Simulation summary

At the rev-vdW-DF2//r2SCAN+rVV10 level, Si2Cl6 adsorbed on a full inhibitor layer of aniline (bound by aniline → C6H6N* + ½ H2; 4.5 per nm²) on bare TiN(100) slab (1.78 nm² cell) (remark: not checked against measurements; its electronic state is in doubt) shows an energy of molecular adsorption, with negative values meaning bound of -0.36 eV.
According to r2SCAN+rVV10, (cyclopentadienyl)trimethoxohafnium adsorbed on a full inhibitor layer of acetylacetone (enol) (bound by Hacac → C5H7O2* + ½ H2; 2.7 per nm²) on Cu (111), bare (1.48 nm² cell) (remark: not checked against measurements; the inhibitors move aside, over an unknown barrier) has an energy of molecular adsorption, with negative values meaning bound of -0.64 eV.
According to rev-vdW-DF2//r2SCAN+rVV10, (cyclopentadienyl)tris(dimethylamido)zirconium adsorbed on a full inhibitor layer of butanethiol (bound by BuSH + OH* → C4H9S* + H2O; 3.3 per nm²), less one molecule per cell, on amorphous HfO2 surface with an OH density of 6.7 nm⁻² (1.19 nm² cell) (remark: not checked against measurements; one patch of a glass that a learned potential made) has an energy of molecular adsorption, with negative values meaning bound of -0.91 eV.
At the optB88-vdW//r2SCAN+rVV10 level, tetrakis(dimethylamido)hafnium adsorbed on a full inhibitor layer of butyltrihydroxysilane (bound by Si(nBu)(OH)3 → SiC4H11O3* + ½ H2; 5.4 per nm²) on W (110), bare (1.48 nm² cell) (remark: not checked against measurements) shows an energy of molecular adsorption, with negative values meaning bound of -0.77 eV.
At the HSE06-D3(BJ)//r2SCAN+rVV10 level, Si(NCO)4 adsorbed on amorphous Si3N4 with surface densities of 4.3 NH2 and 4.3 NH per nm² (1.16 nm² cell) (remark: not checked against measurements; one patch of a glass that a learned potential made; the slab has a lower form) shows an energy of molecular adsorption, with negative values meaning bound of -1.08 eV.
According to ωB97M-V//r2SCAN+rVV10, TiBr4 adsorbed on a full inhibitor layer of (dimethylamino)trimethylsilane (bound by SiMe3(NMe2) + H* → SiC3H9* + C2H7N; 2.8 per nm²) on amorphous SiO2 surface with an OH density of 4.1 nm⁻² (1.45 nm² cell) (remark: not checked against measurements; one patch of a glass that a learned potential made; the slab has a lower form) has an energy of molecular adsorption, with negative values meaning bound of -0.56 eV.
According to r2SCAN+rVV10, bis(ethylcyclopentadienyl)ruthenium adsorbed on a full inhibitor layer of FC6H4NH2 (bound by FC6H4NH2 → C6H5NF* + ½ H2; 2.5 per nm²), less one molecule per cell, on Ru (0001), bare (1.57 nm² cell) (remark: not checked against measurements) has an energy of molecular adsorption, with negative values meaning bound of -1.09 eV.
At the HSE06-D3(BJ)//r2SCAN+rVV10 level, H2 adsorbed on a full inhibitor layer of butyl(dimethylamino)dimethylsilane (bound by SiMe2(nBu)(NMe2) + H* → SiC6H15* + C2H7N; 2.7 per nm²) on amorphous Al2O3 surface with an OH density of 7.2 nm⁻² (1.11 nm² cell) (remark: r2SCAN+rVV10 missed its lab check on layers' densities and losses; one patch of a glass that a learned potential made; the slab has a lower form) shows an energy of molecular adsorption, with negative values meaning bound of -0.08 eV.
At the rev-vdW-DF2//r2SCAN+rVV10 level, MoO2Cl2 adsorbed on a full inhibitor layer of ethanol (bound by EtOH + OH* → C2H5O* + H2O; 3.4 per nm²) on amorphous MoO3 with 4.1 OH per nm² (a model of molybdenum's native oxide) (1.46 nm² cell) (remark: not checked against measurements; one patch of a glass that a learned potential made) shows an energy of molecular adsorption, with negative values meaning bound of -0.64 eV.
At the RPBE//r2SCAN+rVV10 level, MoOCl4 adsorbed on Rh (111), bare (0.99 nm² cell) (remark: not checked against measurements; a lower, reacted state exists; its electronic state is in doubt; r2SCAN+rVV10's magnetism here may be an artefact) shows an energy of molecular adsorption, with negative values meaning bound of -1.08 eV.